First-principles data

Crystal & System & Theory & Remark & Result \\
\hline
gas-phase reaction SiCl3CH3 → SiCl2CH2 + HCl & - & ωB97M-V//PBE0-D3(BJ) & - & molar reaction enthalpy at 298 K 345.3 kJ/mol \\
gas-phase reaction (CH3)3CNH2 → CH3C(CH3)NH2 + CH3 & - & ωB97M-V//PBE0-D3(BJ) & - & molar reaction enthalpy at 298 K 341.6 kJ/mol \\
homogeneous gas reaction SiH$_2$Cl$_2$ + O → SiHCl$_2$ + OH (abstraction by O) & - & PW6B95-D3(BJ)//ωB97X-D3(BJ) & - & ΔH of reaction at 298 K -50.7 kJ/mol \\
gas-phase addition reaction of MoO$_2$Cl$_2$ with H$_2$O giving MoO(OH)$_2$Cl$_2$ & - & ωB97M-V//ωB97X-D3(BJ) & not checked against measurements & ΔH of reaction at 298 K 3.0 kJ/mol; molar Gibbs energy change on reaction at 100 °C and a pressure of 1 bar 58.7 kJ/mol; molar Gibbs energy change on reaction at 200 °C and a pressure of 1 bar 73.6 kJ/mol; molar Gibbs energy change on reaction at 300 °C and a pressure of 1 bar 88.2 kJ/mol; molar Gibbs energy change on reaction at 400 °C and a pressure of 1 bar 102.6 kJ/mol \\
gas-phase reaction SeH(SiMe3) → Se + SiHMe3 & - & PBE0-D3(BJ) & not checked against measurements & enthalpy change of the reaction at 298 K 274.9 kJ/mol; entropy of reaction at 298 K and 1 bar 110 J/(mol K) \\
gas-phase reaction Zr(CH3)2Cp2 → Zr(CH3)2Cp + Cp & - & RPBE//PBE0-D3(BJ) & not checked against measurements & molar reaction enthalpy at 298 K 336.2 kJ/mol \\
gas-phase reaction MoO2I2 → MoOI2 + O & - & RPBE//PBE0-D3(BJ) & not checked against measurements & molar reaction enthalpy at 298 K 618.8 kJ/mol \\
gas-phase reaction SnCl3(NHMe) → SnHCl3 + HN=CH2 & - & ωB97M-V//PBE0-D3(BJ) & not checked against measurements & enthalpy change of the reaction at 298 K 108.9 kJ/mol; G(products) − G(reactants) at 298 K and 1 bar 65 kJ/mol; G(products) − G(reactants) at 500 K and 1 bar 34 kJ/mol; G(products) − G(reactants) at 700 K and 1 bar 3 kJ/mol \\
the gas-phase reaction AlH2(iPr-amd) → AlH2(CH3) + CH3CH(CH3)NC(CH3)NCHCH3 & iPr-amd: N,N'-diisopropylacetamidinate & PBE0-D3(BJ) & the same calculation in ωB97M-V missed its lab check & molar reaction enthalpy at 298 K 281.7 kJ/mol; entropy of reaction at 298 K and 1 bar 210 J/(mol K) \\
gas-phase oxygen atom transfer reaction MoO$_2$I$_2$ + CO → MoOI$_2$ + CO$_2$ & - & PW6B95-D3(BJ)//ωB97X-D3(BJ) & the same calculation in ωB97M-V missed its lab check on transition metals' reaction enthalpies & ΔH of reaction at 298 K 22.3 kJ/mol \\
the gas-phase reaction SiH3(OtBu) → SiH3(OH) + Me2C=CH2 & - & ωB97M(2)//PBE0-D3(BJ) & not checked against measurements & enthalpy change of the reaction at 298 K 62.5 kJ/mol \\
the gas-phase reaction Ru(Me-amd)2(CO)2 → RuH(Me-amd)(CO)2 + CH3NC(CH3)NCH2 & Me-amd: N,N'-dimethylacetamidinate & r²SCAN+rVV10//PBE0-D3(BJ) & not checked against measurements & molar reaction enthalpy at 298 K 205.7 kJ/mol \\
gas-phase ligand exchange MoH2Cp2 + SiH2Cl2 → MoHCp2Cl + SiH3Cl & - & ωB97M-V//ωB97X-D3(BJ) & not checked against measurements & ΔH of reaction at 298 K 34.0 kJ/mol; molar Gibbs energy change on reaction at 100 °C and a pressure of 1 bar 35.0 kJ/mol; molar Gibbs energy change on reaction at 200 °C and a pressure of 1 bar 35.5 kJ/mol; molar Gibbs energy change on reaction at 300 °C and a pressure of 1 bar 36.0 kJ/mol; molar Gibbs energy change on reaction at 400 °C and a pressure of 1 bar 36.6 kJ/mol \\
the gas-phase reaction TiCp2Me2 + SiH4 → TiCp2HMe + SiH3Me & - & CCSD(T)//PBE0-D3(BJ) & not checked against measurements & enthalpy change of the reaction at 298 K -26.3 kJ/mol \\
the gas-phase ligand exchange WCl5 + SiH2Cl2 → WHCl4 + SiHCl3 & - & CCSD(T)//ωB97X-D3(BJ) & not checked against measurements; strong spin-orbit coupling is left out & ΔH of reaction at 298 K -8.6 kJ/mol \\
gas-phase reaction Mg(NEt2)2 → Mg(NHEt)(NEt2) + C2H4 & - & ωB97M(2)//PBE0-D3(BJ) & not checked against measurements & enthalpy change of the reaction at 298 K 86.1 kJ/mol \\
gas-phase reaction Y(OEt)3 + H2O → Y(OH)(OEt)2 + EtOH & - & PBE0-D3(BJ) & not checked against measurements & enthalpy change of the reaction at 298 K 7.4 kJ/mol; entropy of reaction at 298 K and 1 bar 20 J/(mol K) \\
gas-phase reaction CH3C(NH)NH2 → CH3CN + NH3 & - & r²SCAN-D4//PBE0-D3(BJ) & not checked against measurements & molar reaction enthalpy at 298 K 49.2 kJ/mol \\
gas-phase reaction Ir(acac)(cod) → Ir(cyclo[CH2CH2CHCHCH2CHCHCH])(acac) + H & acac: acetylacetonate, cod: 1,5-cyclooctadiene & optB88-vdW//PBE0-D3(BJ) & not checked against measurements & molar reaction enthalpy at 298 K 365.4 kJ/mol \\
the gas-phase oxidative addition IrCp(CO) + Si2H6 → Ir(SiH3)2Cp(CO) & - & PW6B95-D3(BJ)//ωB97X-D3(BJ) & the same calculation in ωB97M-V missed its lab check on transition metals' reaction enthalpies; strong spin-orbit coupling is left out & ΔH of reaction at 298 K -339.2 kJ/mol \\
gas-phase reaction Ru(cod)(CO)3 → Ru(CO)3 + cod & cod: 1,5-cyclooctadiene & rev-vdW-DF2//PBE0-D3(BJ) & not checked against measurements & molar reaction enthalpy at 298 K 239.4 kJ/mol \\
gas-phase reaction Al(N(CH3)2)I2 → AlI2 + N(CH3)2 & - & RPBE//PBE0-D3(BJ) & not checked against measurements & molar reaction enthalpy at 298 K 303.0 kJ/mol \\
the gas-phase protolysis WCl6 + CH3CH(CH3)OH → W(CH3CH(CH3)O)Cl5 + HCl & - & PW6B95-D3(BJ)//ωB97X-D3(BJ) & the same calculation in ωB97M-V missed its lab check on transition metals' reaction enthalpies & ΔH of reaction at 298 K -63.2 kJ/mol \\
the gas-phase protolysis WOCl4 + H2O2 → WO(OOH)Cl3 + HCl & - & PW6B95-D3(BJ)//ωB97X-D3(BJ) & the same calculation in ωB97M-V missed its lab check on transition metals' reaction enthalpies & ΔH of reaction at 298 K -10.4 kJ/mol \\
gas-phase ligand exchange between IrF$_6$ and Al(CH$_3$)$_2$Cl to form IrClF$_5$ and Al(CH$_3$)$_2$F & - & ωB97M-V//ωB97X-D3(BJ) & not checked against measurements; strong spin-orbit coupling is left out & ΔH of reaction at 298 K -52.7 kJ/mol; molar Gibbs energy change on reaction at 100 °C and a pressure of 1 bar -59.6 kJ/mol; molar Gibbs energy change on reaction at 200 °C and a pressure of 1 bar -61.4 kJ/mol; molar Gibbs energy change on reaction at 300 °C and a pressure of 1 bar -63.3 kJ/mol; molar Gibbs energy change on reaction at 400 °C and a pressure of 1 bar -65.2 kJ/mol \\
gas-phase reaction SiBr2(CH3)2 → SiBr(CH3)2 + Br & - & rev-vdW-DF2//PBE0-D3(BJ) & not checked against measurements & molar reaction enthalpy at 298 K 388.1 kJ/mol \\
reaction SnCl$_2$(g) + Si$_2$H$_6$(g) → Sn(SiH$_3$)Cl(g) + SiH$_3$Cl(g) & - & ωB97M-V//ωB97X-D3(BJ) & not checked against measurements & ΔH of reaction at 298 K 42.3 kJ/mol; molar Gibbs energy change on reaction at 100 °C and a pressure of 1 bar 38.6 kJ/mol; molar Gibbs energy change on reaction at 200 °C and a pressure of 1 bar 37.9 kJ/mol; molar Gibbs energy change on reaction at 300 °C and a pressure of 1 bar 37.4 kJ/mol; molar Gibbs energy change on reaction at 400 °C and a pressure of 1 bar 37.0 kJ/mol \\
reaction Zn(C$_2$H$_5$)$_2$(g) + SiH$_4$(g) → Zn(C$_2$H$_5$)(SiH$_3$)(g) + C$_2$H$_6$(g) & - & r²SCAN-D4//ωB97X-D3(BJ) & not checked against measurements & ΔH of reaction at 298 K -50.8 kJ/mol \\
gas-phase reaction SiI2(CH3)2 → C2H6 + SiI2 & - & ωB97M-V//PBE0-D3(BJ) & not checked against measurements & molar reaction enthalpy at 298 K 200.6 kJ/mol \\
gas-phase reaction Al(acac)Cl2 → Al(acac)Cl + Cl & acac: acetylacetonate & ωB97M(2)//PBE0-D3(BJ) & not checked against measurements & molar reaction enthalpy at 298 K 522.4 kJ/mol \\
gas-phase reaction AlH2(iPr) → AlH3 + propene & - & ωB97M-V//PBE0-D3(BJ) & not checked against measurements & enthalpy change of the reaction at 298 K 99.2 kJ/mol; G(products) − G(reactants) at 298 K and 1 bar 59 kJ/mol; G(products) − G(reactants) at 500 K and 1 bar 30 kJ/mol; G(products) − G(reactants) at 700 K and 1 bar 2 kJ/mol \\
gas-phase reaction CH2CHNH2 → CH2CHNH + H & - & PBE0-D3(BJ) & - & molar reaction enthalpy at 298 K 360.0 kJ/mol; entropy of reaction at 298 K and 1 bar 109 J/(mol K) \\